Crystal; Space group; System; Functional; Remark; Result
t-hafnia; -; (001) in-plane biaxial strain of +1.5%; DFT (PBE); -; "E(ε) − E(0) 8.520 meV/atom; avg. in-plane stress (+ = tension) 8.130 GPa"
Cd2Hg2Cl3I5; No. 25; (001) in-plane biaxial strain of +1%; HSE06@PBE; -; calculated E_gap 2.09 eV
RbZn2BO3H2; No. 155; -; SevenNet-0 (machine-learned potential); doubtful: it relaxed to a cell whose proportions differ from the given one's by over 8%; "c44 7.78 GPa; Hill-averaged Poisson ratio 0.223; longitudinal wave velocity of the polycrystalline aggregate 3.954 km/s; transverse elastic wave velocity in the polycrystal 2.362 km/s; elastic Debye temperature θD 300.4 K"
CaMg2As2 (calcium magnesium arsenide); No. 164; (0001) in-plane biaxial strain of -0.8%; PBE+D4; "doubtful: the cell isn't fully relaxed; without LO-TO splitting"; highest phonon wavenumber at q = 0 (without LO–TO splitting) 277 cm-1
Hf-Co-Ni compound Hf5Co4Ni; No. 123; (001) in-plane biaxial strain of +3%; DFT (PBEsol); -; "density of states N(E) averaged over approximately EF ± 0.2 eV 1.037 states/eV per atom; largest local spin magnetic moment μ_spin 0.000 Bohr magnetons; avg. in-plane stress (+ = tension) 7.347 GPa"
InGaAl2N4 (indium gallium aluminum nitride); No. 6; +3% [001]/[010] shear strain; PET-OMat-S (machine-learned potential); -; "E(ε) − E(0) 3.169 meV/atom; stress in shear 2.808 GPa"
IrBiS (iridium bismuth sulfide); No. 31; -; PET-MAD-S 1.6 (machine-learned potential); -; bulk modulus 128 GPa
Li2Pd; P6/mmm; -; PET-MAD-S 1.6 (machine-learned potential); -; frequency of the lowest Γ-point optical mode (negative values denote imaginary frequencies) -127.0 cm-1
Bi2Te2Se; -; sheet, +1.5% biaxial strain in its plane; PBE+rVV10L; -; "harmonic mean of the directional hole effective masses 0.647 m₀; E(ε) − E(0) 3.216 meV/atom; mean in-plane stress (σxx + σyy)/2 (negative in compression) 1.064 N/m"
Co-Ni-Cu-Al compound Co3Ni2Cu3Al8; No. 25; at 20 GPa; DFT (PBEsol); -; total magnetic moment per atom 0.03 Bohr magnetons per atom
MnCoPd3Cu3; P-4m2; -; DFT-LDA; -; "density of states N(E) averaged over approximately EF ± 0.2 eV 1.147 states/eV per atom; spin polarization near EF -70.45 %; largest local spin magnetic moment μ_spin 3.716 Bohr magnetons"
Zr3TaS8 (zirconium tantalum sulfide); No. 10; -; r2SCAN+D3(BJ); -; average volume per atom 21.7 Å³ per atom